DFT results

Q: What does HSE06 give for a Ca2AuGe2(010) slab [C2/m] (4.4 Å slab)?
A: The calculated energy band gap is 0.0 eV.

Task: estimate the r2SCAN result for a Mg2NbIr(110) slab [F-43m] (18.0 Å slab).
Answer: surface energy σ 1.7 J/m2

Task: estimate the PET-MAD-S 1.6 (machine-learned potential) result for the (001) surface of InBr2 (indium dibromide) [Pnna] (10.3 Å slab).
Answer: surface energy σ 0.1 J/m2

Q: What does r2SCAN give for TiIrAu [C2/m]?
A: The lattice parameter along the a axis is 9.569 Å, the b is 2.949 Å and the c lattice constant is 7.259 Å.